Computed values

ordered BaZr0.5Ti0.5O3 (space group No. 225) by DFT (PBE) -> enthalpy of formation -3.19 eV/atom
BeCdP4Si2 (space group No. 82) by DFT (PBEsol) -> enthalpy of formation -0.26 eV/atom
InAlGa2As2P2 (space group Pm) by DFT (PBEsol) -> enthalpy of formation -0.32 eV/atom
PtS2Se2Sn (space group No. 10) by optB88-vdW -> enthalpy of formation -0.49 eV/atom
Co3GeNb3Si2Sn (space group No. 6) by DFT-LDA (remark: doubtful: it includes the strain energy of another functional's geometry) -> enthalpy of formation -0.34 eV/atom
MoNiO6Zn2 (space group No. 146) by PBE+U -> enthalpy of formation -1.72 eV/atom
InGaAlAs3 (space group P3m1) by r2SCAN meta-GGA -> enthalpy of formation -0.47 eV/atom
BaPbPt (space group No. 187) by PET-MAD-S 1.6 (machine-learned potential) -> enthalpy of formation -0.73 eV/atom
Chevrel-phase LaMo6Se8 by DFT (PBE) -> enthalpy of formation -0.76 eV/atom
ScAg3C (space group Pm-3m) by DFT-LDA -> enthalpy of formation 0.55 eV/atom
V3Mn3Si2 (space group Pm) by revPBE (remark: doubtful: it includes the strain energy of another functional's geometry) -> enthalpy of formation -0.35 eV/atom
Cr2MoO9 (space group No. 164) by SCAN (remark: doubtful: it includes the strain energy of another functional's geometry) -> enthalpy of formation -1.52 eV/atom